Simulation summary

B₂S₂Te (space group #109), Sn dopant on a B site (SnB), on 1 of 12 sublattice sites
functional: PBE
unit cell dimension a: 6.370 Å
unit cell dimension c: 9.192 Å
mean dopant–neighbour distance over the 3 closest atoms: 2.632 Å
relative change in volume per atom: 8.948 %